{"compound": "O diffusion into the Rh(111) surface", "system": "weakest-bound O_ads of 8 per cell (14.2 atoms nm⁻²), starting in the first 2.15 Å below the surface and ending 2.15–4.3 Å below it, both at minimum-energy sites, coadsorbates staying on the surface", "method": "r2SCAN+rVV10 + harmonic transition-state theory on rescaled rev-vdW-DF2 geometries and vibrations", "remark": "not checked against measurements; the slab may have a lower magnetic state", "base-10 logarithm of the rate constant in s⁻¹ at 200 °C": -5.6, "base-10 logarithm of the rate constant in s⁻¹ at 300 °C": -2.3, "base-10 logarithm of the rate constant in s⁻¹ at 400 °C": 0.0}
{"compound": "subsurface B migration toward the (100) surface of Cu", "system": "1.7 boron atoms per square nanometer, reaching the best surface site from the best buried site no deeper than 2.15 Å", "method": "r2SCAN+rVV10 + harmonic transition-state theory on rescaled rev-vdW-DF2 geometries and vibrations", "remark": "not checked against measurements; a host atom moved far off its site; metastable, as a structure with a displaced host atom lies lower", "base-10 logarithm of the rate constant in s⁻¹ at 200 °C": 11.2, "base-10 logarithm of the rate constant in s⁻¹ at 300 °C": 11.5, "base-10 logarithm of the rate constant in s⁻¹ at 400 °C": 11.7}
{"compound": "near-surface diffusion of O away from the bulk in Si/Ti-terminated TiSi(210)", "system": "axes b < c < a, 1.0 O atoms/nm², from its most stable site up to 2.15 Å deep to that on the surface", "method": "RPBE + harmonic transition-state theory on rescaled rev-vdW-DF2 geometries and vibrations", "remark": "not checked against measurements; a host atom moved far off its site", "base-10 logarithm of the rate constant in s⁻¹ at 200 °C": 7.8, "base-10 logarithm of the rate constant in s⁻¹ at 300 °C": 8.6, "base-10 logarithm of the rate constant in s⁻¹ at 400 °C": 9.3}
{"compound": "out-diffusion of N at Si-terminated C49-TiSi₂(021)", "system": "axes a < c < b, the most weakly bound atom of an adsorbed layer of 9.8 N atoms/nm² (8 per cell), with the others left on the surface, from its most stable site up to 2.37 Å deep to that on the surface", "method": "RPBE + harmonic transition-state theory on rescaled rev-vdW-DF2 geometries and vibrations", "remark": "not checked against measurements; the real surface would probably be partly covered by its own adatoms; the layer reconstructs the surface, and other reconstructions may be lower; a whole plane shifted sideways, so it may depend on the slab's size; a lower route may have been missed; the highest saddle may be that of a move along the surface; rough, as the saddle is mainly a motion of other atoms", "base-10 logarithm of the rate constant in s⁻¹ at 200 °C": 5.8, "base-10 logarithm of the rate constant in s⁻¹ at 300 °C": 7.1, "base-10 logarithm of the rate constant in s⁻¹ at 400 °C": 8.0}